{"compound": "Sc₅PdNi₄", "space_group": "P4/mmm, tetragonal", "system": "neutral nickel vacancy (site 1 of 2), relative to the pure elements, supercell of 40 atoms", "method": "PET-OMat-S (machine-learned potential)", "E_form [eV]": 1.33}